Calculated properties

| crystal | space group | system | functional | remark | E_f [eV] |
|---|---|---|---|---|---|
| Y4AlCl5 | P-1, No. 2 | neutral vacancy on the Y sublattice (next to 2 Al and 4 Cl), 30-atom supercell, referenced to the pure elements | HSE06 | doubtful: it includes the strain energy of another functional's geometry | 0.7 |
| Cd6SSe2Te3 | P-4m2 | neutral Se vacancy, 24-atom cell, from the pure elements | HSE06 | doubtful: it includes the strain energy of another functional's geometry | 2.7 |
| Cd2SnGeAs4 | I-4, No. 82 | neutral vacancy on the Cd sublattice (site 2 of 2), 32-atom supercell, referenced to the pure elements | HSE06 | doubtful: it includes the strain energy of another functional's geometry | 2.9 |
| Mg3Cd3Zn2O8 | Amm2, No. 38 | neutral vacancy on the O sublattice (next to 2 Mg and 4 Zn), 32-atom supercell, referenced to the pure elements | GGA-PBEsol | - | 4.6 |